An In atom (bonded to 6 O; 3.60 Å from the defect) at an O vacancy holding two H (charge +2; as one H on metal and a hydroxyl; the missing O was bonded to 2 In and 1 Zn; nearest metals In at 2.1 Å, In at 2.1 Å, Zn at 2.6 Å, Zn at 3.6 Å and Zn at 3.6 Å) in low-density amorphous InGaZnO4 (5.53 g/cm³) was studied in r²SCAN (remark: such values missed their lab check, which had only other elements; a learned potential made the glass), where its quadrupole coupling C_Q of ¹¹⁵In equals -162 MHz and its field-gradient asymmetry η equals 0.40.

An In atom (bonded to 5 O at 2.04 to 2.19 Å) in amorphous oxide with a metal composition of In:Ga:Zn = 2:2:1 (defect-free quenched configuration #7) was studied in LAK on r²SCAN geometries (remark: such values missed their lab check, which had only other elements; a learned potential made the glass; the sign means little, as η is near 1), where its quadrupole coupling C_Q of ¹¹⁵In equals -296 MHz.

Within LAK on r²SCAN geometries, an In atom (bonded to 6 O; 2.94 Å from the defect) at interstitial H (charge +1; as a hydroxyl; nearest metals Zn at 2.3 Å, Zn at 2.5 Å, In at 2.6 Å, Zn at 2.9 Å and In at 2.9 Å) in amorphous In-Zn mixed oxide with a molar In-to-Zn ratio of 1:1 (remark: such values missed their lab check, which had only other elements; a learned potential made the glass) is found to have a quadrupole coupling C_Q of ¹¹⁵In of 260 MHz.

An In atom (bonded to 5 O; 3.60 Å from the defect) at an O vacancy (charge 0; the missing O was bonded to 3 In; nearest metals In at 1.6 Å, In at 2.0 Å, In at 2.3 Å, In at 3.6 Å and In at 3.6 Å) in amorphous In-Zn mixed oxide with a molar In-to-Zn ratio of 2:1 was studied in r²SCAN (remark: such values missed their lab check, which had only other elements; a learned potential made the glass; it may ionize in a larger cell; the sign means little, as η is near 1), where its quadrupole coupling C_Q of ¹¹⁵In equals 178 MHz and its field-gradient asymmetry η equals 0.95.

Within r²SCAN, an In atom (bonded to 6 O at 2.09 to 2.34 Å) in amorphous oxide with a metal composition of In:Ga:Zn = 4:1:1 (defect-free quenched configuration #3) (remark: such values missed their lab check, which had only other elements; a learned potential made the glass) is found to have a quadrupole coupling C_Q of ¹¹⁵In of -209 MHz and a field-gradient asymmetry η of 0.62.

Within LAK on r²SCAN geometries, an In atom (with a share of the trapped electrons; neighbours O at 2.19, 2.19, 2.19 and 2.37 Å; nearest metal In at 2.86 Å; 2.92 Å from the defect) at an O vacancy holding one H (charge -1; as H on metal; the missing O was bonded to 1 In and 2 Zn; nearest metals Zn at 1.9 Å, Zn at 2.3 Å, Zn at 2.9 Å, In at 2.9 Å and Zn at 3.3 Å) in amorphous oxide with a metal composition of In:Ga:Zn = 1:1:2 (remark: such values missed their lab check, which had only other elements; a learned potential made the glass; it may ionize in a larger cell; metals trap two of the electrons, and in HSE06 such forms are almost never as stable as charge +1; includes a lasting rearrangement of the glass) is found to have a quadrupole coupling C_Q of ¹¹⁵In of 323 MHz and a field-gradient asymmetry η of 0.43.

An In atom (neighbours O at 2.03, 2.06, 2.23, 2.29, 2.31 and 2.35 Å; nearest metal Zn at 2.99 Å; 2.68 Å from the defect) at interstitial H (charge +1; as a hydroxyl; nearest metals In at 2.7 Å, In at 2.7 Å, In at 2.8 Å, In at 3.2 Å and Ga at 3.4 Å) in amorphous oxide with a metal composition of In:Ga:Zn = 2:1:1 was studied in LAK on r²SCAN geometries (remark: such values missed their lab check, which had only other elements; a learned potential made the glass), where its quadrupole coupling C_Q of ¹¹⁵In equals -264 MHz and its field-gradient asymmetry η equals 0.87.

An In atom (bonded to 6 O; 3.92 Å from the defect) at an O vacancy holding one H (charge +1; as H on metal; the missing O was bonded to 2 In and 1 Ga; nearest metals Ga at 1.6 Å, In at 2.2 Å, In at 2.6 Å, In at 3.2 Å and In at 3.6 Å) in amorphous oxide with a metal composition of In:Ga:Zn = 3:1:1 was studied in HSE06 on r²SCAN geometries (remark: such values missed their lab check, which had only other elements; a learned potential made the glass; the sign means little, as η is near 1), where its quadrupole coupling C_Q of ¹¹⁵In equals -173 MHz.